Calculated properties

At the transition-state theory on optB88-vdW//r²SCAN+rVV10 level, the reaction O-H* + MoO2Br2 → O-MoO2Br* + HBr on model native oxide of W: a-WO3, 4.1 OH nm⁻² (cell footprint 1.46 nm², gas pressure set to 10 Pa) (remark: r2SCAN+rVV10 missed its lab check on sticking probabilities; one patch of a glass that a learned potential made) shows a log10 of the net rate per site in s⁻¹, ignoring competing reactions (150 °C) of 0.7, a log10 of the net rate per site in s⁻¹, ignoring competing reactions (250 °C) of 0.3, a log10 of the net rate per site in s⁻¹, ignoring competing reactions (350 °C) of 0.1 and a log10 of the net rate per site in s⁻¹, ignoring competing reactions (450 °C) of -0.1. At the r²SCAN level, a Zn atom (neighbours O at 1.98, 1.99, 2.00 and 2.01 Å; nearest metal Zn at 2.81 Å) in amorphous ternary oxide containing indium and zinc in a mole ratio of 1 to 3 (no defects, quench #4) (remark: not checked against measurements; a learned potential made the glass) shows an initial-state Zn 1s binding-energy shift (relative to its element's mean in the defect-free film) of -0.27 eV. According to r²SCAN, a free-standing (100) nanofilm (thickness 0.72 nm) of copper (Fm-3m, cubic) (4-atomic-layer slab, ordered F adsorption on the top side at 7.8 × 10¹⁴ atoms/cm², conduction along [011] at 300 K, site-projected within atomic spheres) has a share of the ballistic conductance (on the adsorbed F) of 2.8 %, a share of the ballistic conductance (layer 1 from the top) of 25.1 %, a share of the ballistic conductance (layer 2 from the top) of 22.5 %, a share of the ballistic conductance (layer 3 from the top) of 25.3 % and a share of the ballistic conductance (layer 4 from the top) of 24.3 %. At the HSE06 on r²SCAN geometries level, an O atom (bonded to 1 In, 1 Ga and 2 Zn at 1.86 to 2.13 Å) in amorphous indium gallium zinc oxide with an atomic ratio of In:Ga:Zn = 3:1:1 (no defects, quench #4) (remark: such values missed their lab check; a learned potential made the glass) shows a quadrupole coupling C_Q of ¹⁷O of -1.79 MHz. According to ωB97M-V//ωB97X-D3(BJ), OH⁺ formation by elimination of neutral SiH2 from gas-phase SiH2(OH)⁺ (remark: not checked against measurements) has a dissociation energy at 0 K of 9.92 eV. According to r²SCAN+rVV10, the reaction GeH2(g) + H* → GeH3* (insertion in a surface bond) at a surface Ge atom on H-covered Ge(111) (1.25 nm² supercell) (remark: not checked against measurements; a barrierless path may exist) has an activation barrier (from the adsorbed state) of 0.03 eV, a transition-state energy (relative to the separated reactants) of -0.85 eV and a reverse barrier of 1.56 eV. According to HSE, a P atom occupying a Si lattice site adjacent to a C vacancy in 4H-carborundum (4H polytype, charge +2, spin 1/2, on the quasi-cubic site of C and the quasi-cubic site of Si, about C3v symmetry, nucleus: C with 1 P at 1.81 Å and 3 Si at 1.91 to 1.93 Å, 1.81 Å from the atom with the most spin, mean of 3 alike) has a principal ¹³C hyperfine value (smallest in size) of 15.5 MHz, a principal ¹³C hyperfine value (middle in size) of 15.8 MHz, a principal ¹³C hyperfine value (largest in size) of 31.3 MHz and a core-polarization part of the isotropic ¹³C hyperfine coupling of -4.82 MHz. At the LAK on r²SCAN geometries level, a Ga atom (neighbours O at 1.84, 1.84, 1.86 and 1.88 Å; nearest metal Zn at 2.75 Å; 4.42 Å from the defect) at an O vacancy (charge +1; the missing O was bonded to 4 Zn; nearest metals Zn at 1.7 Å, Zn at 2.1 Å, Zn at 2.1 Å, Zn at 2.6 Å and Zn at 3.2 Å) in amorphous ternary oxide containing gallium and zinc in a mole ratio of 1 to 2 (remark: a learned potential made the glass; this form is never the stable one in HSE06) shows a net s spin on the atom (in its PAW sphere) of 0.006 electrons, a net p spin on the atom (in its PAW sphere) of 0.006 electrons and a net d spin on the atom (in its PAW sphere) of 0.001 electrons. According to r²SCAN+rVV10//rev-vdW-DF2, adsorbed cyclo[C(C(C)(CH3))CCC(C)CHCH] on the Ru(0001) surface (remark: the same calculation in rev-vdW-DF2 missed its lab check) has a formation energy (against CH4(g) and H2(g)) of 11.80 eV. At the RPBE//rev-vdW-DF2 level, SiHOCH(CH3)2 adsorbed on Si-terminated C49-TiSi2(021) (axes a < c < b) (remark: the same calculation in rev-vdW-DF2 missed its lab check; the surface itself rearranges) shows a formation energy (against CH4(g), H2O(g), SiH4(g) and H2(g)) of 2.37 eV. According to scalar-relativistic r²SCAN, a pair of neutral Tc and Pt atoms in vacuum (most stable electronic state found within the spin-unrestricted approach) has an expectation value of S² (0.9 Å apart) of 8.76, an expectation value of S² (1 Å apart) of 3.78, an expectation value of S² (1.1 Å apart) of 3.77, an expectation value of S² (1.2 Å apart) of 0.75, an expectation value of S² (1.3 Å apart) of 0.75 and an expectation value of S² (1.4 Å apart) of 0.75. According to transition-state theory on optB88-vdW//r²SCAN+rVV10, the reaction HfCp2Cl2 → Hf(C5H5)2Cl* + Cl* (HfCp2Cl2 = dichlorobis(cyclopentadienyl)hafnium) on clean TiN(100) (cell footprint 1.16 nm², gas pressure set to 10 Pa) (remark: r2SCAN+rVV10 missed its lab check on sticking probabilities) has a log10 of the rate constant of the reaction from the adsorbed state in s⁻¹ (250 °C) of 7.4. According to r²SCAN on r²SCAN+rVV10 geometries, a C atom (in C8H8O2Ru; bonded to H, 2 C and Ru; one of 4 alike) of the adsorbed product of the step Ru(chd)(CO)3 → Ru(chd)(CO)2* + CO (chd = 1,3-cyclohexadiene) on hydroxyl-covered monoclinic HfO2(-111) with OH densities of 2.3 nm⁻² (terminal) and 2.3 nm⁻² (bridging) (adsorbate coverage of 0.76 per nm²) (remark: the product may have lower forms) has a Bader charge of C (ground state) of -0.11 e, a Bader charge of C (with the core hole, counting its charge) of -1.09 e, an adsorbate's gain of Bader electrons with the core hole (which overstates the charge transfer) of 0.15 and a range of the initial-state C 1s shifts over the like atoms (highest less lowest) of 0.53 eV. According to LDA, FE-phase HfO2 (Pca21) with [Y] = 12.5% of cation sites, compensating [V_O] = 3.12% of O sites and the dopants filling consecutive cation c-planes one by one (supercell of Hf28Y4O62, σij = 0 for all components) (remark: not checked against measurements; a more distorted form of the stress-free polar phase is lower) has a Hill bulk modulus of 226 GPa and a Hill shear modulus of 104 GPa. According to LAK on r²SCAN geometries, an In atom (bonded to 5 O; 3.90 Å from the defect) at an O vacancy holding one H (charge +1; as H on metal; the missing O was bonded to 4 In; nearest metals In at 2.1 Å, In at 2.2 Å, In at 2.6 Å, In at 3.0 Å and In at 3.5 Å) in amorphous ternary oxide containing indium and zinc in a mole ratio of 2 to 1 (remark: such values missed their lab check, which had only other elements; a learned potential made the glass) has a quadrupole coupling C_Q of ¹¹⁵In of -112 MHz. According to r²SCAN, an interstitial O2 molecule in amorphous In-Ga-Zn oxide (In:Ga:Zn = 2:1:1) (charge -2, as a peroxide ion, with O bonded to In at 2.20 Å, In at 2.28 Å, and O bonded to Zn at 2.04 Å, In at 2.32 Å) (remark: a learned potential made the glass; in a larger cell the conduction band may take its electrons) has a O-O bond length of 1.488 Å, a highest harmonic wavenumber of the defect's atoms, with the host held of 831 cm-1 and a mean Bader charge of that O of -0.69 e.